DFT results

Within r2SCAN+rVV10, a supported Fe2 cluster on low-cristobalite SiO<sub>2</sub>(101) covered with OSiMe3 at 2.4 groups/nm² and OH at 2.4 groups/nm² (most stable structure that is 3D or stands on the surface) (remark: an atom lies within the surface) is found to have a shortest Fe-Fe distance in the cluster of 2.08 Å, a shortest distance to a surface O atom of 2.14 Å, a net Bader charge of the cluster of 0.26 e, a Σm_Hirshfeld over the cluster atoms (spin only) of 6.0 μ_B and a cluster adhesion energy referenced to the unrelaxed gas-phase cluster in its supported shape (positive means bound) of 1.05 eV.